O in place of one N atom 2.4 Å below the N-terminated ε-TaN(10-11) surface by rev-vdW-DF2 (remark: this method missed its lab check on pure metals; metastable, as the impurity lies lower away from the site) -> substitution energy (O taken from gaseous H2O minus H2, N returned to gaseous NH3 minus 3/2 H2) 0.52 eV, energy change on moving the impurity to this site from an equivalent site 4.8 Å below the surface -0.01 eV
bare W(110), (diisopropylamino)silane adsorbed on a full inhibitor layer of butanethiol (bound by BuSH → C4H9* + S* + ½ H2; 2.7 per nm²), less one molecule per cell,, 1.48 nm² cell, gas at 10 Pa by transition-state theory on r2SCAN+rVV10 (remark: not checked against measurements; with estimated vibrations) -> log10(equilibrium coverage) of the molecularly adsorbed species at 250 °C, as a fraction of sites and with reactions neglected 0.0
a-Al2O3 (7.2 OH/nm²), O atom (bonded to C, and to Al of the surface) of intact adsorbed MeCHO, adsorption density 0.90 nm⁻² by PBEsol ΔSCF on r2SCAN+rVV10 geometries (remark: one small patch, and a learned potential made the glass; the surface is metastable, as it has a lower form; at best metastable, as a reacted form is lower; less sure, as electrons probably drifted into a level that the hole pulls down) -> O 1s core-electron binding energy (CEBE) from the adsorbate-free substrate's vacuum level on a scale anchored to one measured line 538.74 eV, O 1s CLS relative to the substrate component 2.70 eV
β-Si3N4(0001) with 6.0 NH2/nm² and 6.0 NH/nm², band of the symmetric N-H stretch of hydrogen-bonded NH2 bonded to Si (the lower in wavenumber of 2 such; 2 modes per cell) at the reacting site after the step N-MoF5* + NH3 → N-MoF4(NH2)* + HF (earlier: MoF6 binds at N-H and loses F as HF; one surface proton had also moved), cell area 1.5 nm² by r2SCAN+rVV10 (remark: the product may have lower forms) -> d_avg of the bonds involved in the stretching mode 1.014 Å, k_∥ (Cartesian, interatomic, along the bond) 40.7 eV/Å², hydrogen-bond length from H to F or N 2.17 Å